DFT results

With DFT-r2SCAN, we obtain for an unsupported 1.17-nm-thick nanosheet with (001) faces, made of TaAs [I4₁md] (8 at. layers, dissimilar faces, top Ta-term. with ordered H(ads), 8.4 at./nm², T = 300 K, I ∥ lower-conductance in-plane <100>, atomic-sphere-projected) a ballistic conductance projected onto the H adsorbate, normalized to the total of 0.2 %, a relative contribution of atomic layer 1 from the top (tantalum) to the ballistic conductance of 31.7 %, a relative contribution of atomic layer 2 from the top (arsenic) to the ballistic conductance of 3.5 %, a relative contribution of atomic layer 3 from the top (tantalum) to the ballistic conductance of 18.0 %, a relative contribution of atomic layer 4 from the top (arsenic) to the ballistic conductance of 2.9 % and a relative contribution of atomic layer 5 from the top (tantalum) to the ballistic conductance of 17.8 %.

With HSE06-D3(BJ)//r2SCAN+rVV10, we obtain for the reaction O-Ni(acac)* + H2O → O-Ni(OH)* + Hacac (co-reactant's ligand exchange; following O-H* + Ni(acac)2 → O-Ni(acac)* + Hacac; the grafted Ni is bonded to one O and one OH of the surface) on α-cristobalite SiO2(101) with 4.9 single silanols per nm² (1.63 nm² cell) (remark: not checked against measurements) an E_ads before reaction (negative = bound) of -0.79 eV, an energy of reaction between isolated reactants and isolated products of 1.60 eV, a ΔE_rxn from the separated reactants to the separated products, at the most favourable site found of 1.09 eV, a reaction energy from separated reactants to adsorbed products, before desorption of 0.67 eV and a desorption energy of the volatile product of 0.93 eV.

With r2SCAN+rVV10, we obtain for SF6 adsorbed on hydroxylated bixbyite Y2O3(111), with 3.1 bridging OH per nm² (coverage 0.52 per nm², intact) (remark: at best metastable, as a reacted form is lower in r2SCAN+rVV10) a shortest interfacial F-Y bond, adsorbate F to substrate Y of 2.85 angstrom and a largest Δr(S–F) upon adsorption of 0.011 angstrom.

With rev-vdW-DF2//r2SCAN+rVV10, we obtain for H/Ag(111) with 3.5 H atoms nm⁻² adsorbed on the originally clean surface (0.86 nm^2 surface supercell) (remark: r2SCAN+rVV10 missed its lab check on level shifts) a work function of 4.80 eV and a ΔΦ relative to the unmodified surface of 0.07 eV.

With rev-vdW-DF2, we obtain for an ordered monolayer of the thiol C18H38S (R-SH → RS* + ½ H2, R = octadecyl) on bare Ni(111) (5.5 molecules per nm², 2 per cell) (remark: not checked against measurements) a SAM formation energy per molecule vs the unfunctionalized surface and gas-phase precursor (negative if exothermic) of -3.11 eV, a reaction energy per unit area relative to the uncoated surface and gas-phase molecules (negative = favorable) of -17.1 eV/nm² and a work function of the bare surface of 5.36 eV.

Calculations on the antipolar Pbca phase of Hf₀.₅Zr₀.₅O₂ with Si and Ce substituted on 3.12% and 3.12% of the cation sites, respectively (cell and ions relaxed to zero stress, single Hf₁₅Zr₁₅SiCeO₆₄ SQS cell) with r2SCAN+rVV10 (remark: not checked against measurements) yield a shortest axis of the pseudocubic unit cell of 5.015 angstrom, a second-longest pseudocubic lattice parameter of 5.078 angstrom and a pseudocubic long-axis length of 5.232 angstrom.

Calculations on a Si atom (bonded to 3 N at 1.73 to 1.80 Å; 1.7 Å from the defect's centre; 4.5 Å into the amorphous Si3N4 from the interface at the Ga face (0001) of GaN) at an N vacancy (charge 0; spin moment 1 μB; 3.4 Å into the amorphous Si3N4 from the interface at the Ga face (0001) of GaN) in a stack of GaN/Si₃N₄ heterostructure formed on the polar surfaces of GaN with PBEsol ΔSCF on HSE06 geometries (remark: atoms' shifts narrowly missed their lab check; one small model of the interface; the frozen core made Si's shifts 12% too large in test molecules) yield an initial-state term of ΔE_B(Si 2p) relative to the same atom in the defect-free model of -0.09 eV and a Si 2p chemical shift due to final-state effects, relative to the same atom in the defect-free system of -0.71 eV.

Calculations on the Lu-S pair (Lu_{Hf}–S_{O}) in monoclinic HfO₂ [P2₁/c] (charge 0, spin 1/2, on the O site with 3 Hf at a mean 2.08 Å, about C1 symmetry, nucleus: S with 2 O at 2.35 to 2.57 Å, 3 Hf at 2.44 to 2.76 Å and 1 Lu at 2.89 Å, part of the defect and with the most spin) with r2SCAN on HSE06 geometries (remark: this charge is never the stable one) yield a ³³S nuclear quadrupole coupling constant of -29.4 MHz and a N↑ − N↓ in the atom's Voronoi cell of 0.539 electrons.

With optB88-vdW//rev-vdW-DF2, we obtain for decomposition of adsorbed CCHCH₂CHCCHCHCO to adsorbed CHCHCCHCH₂CHC and adsorbed CO on the Pt(111) surface (remark: not checked against measurements) a reaction energy with each species adsorbed separately of -0.56 eV.

With HSE06 on r2SCAN+rVV10 geometries, we obtain for the 8-formula-unit KTaO₃ perovskite supercell with 2 Nb substituted for Ta (space group Cm, single quasi-random configuration, relaxed stress-free cell) (remark: not checked against measurements) a calculated E_gap of 3.4 eV.

With r2SCAN-D4//ωB97X-D3(BJ), we obtain for the gas-phase protolysis NbBr5 + (CH3)2NNH2 → Nb(CH3N(CH3)NH)Br4 + HBr (remark: the same calculation in ωB97M-V missed its lab check on activation energies) an activation enthalpy ΔH‡ at 298 K for the singlet pathway from isolated reactants of -18.2 kJ mol⁻¹.

With optB86b-vdW on r2SCAN geometries, we obtain for migration of the Cd interstitial in Ni₂Si [Pnma] (short axis b, intermediate axis a, long axis c) (remark: not checked against measurements; the whole cell distorts, so it may depend on the cell's size) a migration energy along [010] of 1.35 eV, a barrier to long-range 3D migration of 1.51 eV and a solution energy at the highest saddle point, relative to bulk Cd of 6.31 eV.

With ωB97M-V//ωB97X-D3(BJ), we obtain for gaseous Co(tBu-dad)2 (name: bis(1,4-di-tert-butyl-1,4-diazabutadiene)cobalt) (remark: spin-contaminated) a ground state multiplicity M of 2.

Calculations on interstitial Au in galena (PbS) (each chemical potential set to the energy per atom of the pure element) with r2SCAN+rVV10 with HSE06 band edges (remark: a lower state may be missing; not checked against measurements) yield a defect formation enthalpy with the Fermi energy at midgap of 1.55 eV and a lowest-formation-energy charge state at midgap of 1 e.

Calculations on an ordered monolayer of the phosphonic acid C11H23O3P (R-PO(OH)2 → RPO3H* + ½ H2, R = undec-10-enyl) on clean NiAl(110) surface with optB88-vdW on rev-vdW-DF2 geometries (remark: this kind of calculation missed its lab check) yield a surface density that minimises the energy per molecule, of the two values 3.46 and 4.33 of 4.33 molecules/nm².

With r2SCAN with HSE06 band edges, we obtain for Gd on Ge's site in rutile GeO2 [P42/mnm] (with the pure elements as reservoirs) (remark: the guest's 4f shell is frozen; not checked against measurements) a defect formation enthalpy with the Fermi energy at midgap of -0.97 eV and a lowest-formation-energy charge state at midgap of -1 e.